Simulation summary

uncovered (111) face of iridium, Br atom (bonded to Ti) of intact adsorbed TiBr4, surface coverage 0.98 nm⁻²; r2SCAN ΔSCF on r2SCAN+rVV10 geometries (remark: not checked against measurements); BE(Br 3d5/2) + Φ(adsorbate-free surface) − BE(Br 3d5/2, Br bonded to Ti in TiBr4 gas): -2.40 eV; Br 3d5/2 BE shift, initial-state part (adsorbate-free surface WF added, reference: Br bonded to Ti in gas-phase TiBr4): -0.45 eV; Br 3d5/2 BE shift due to final-state effects, referenced to Br bound to Ti in TiBr4 vapor (WF of the adsorbate-free surface added to the BE): -1.95 eV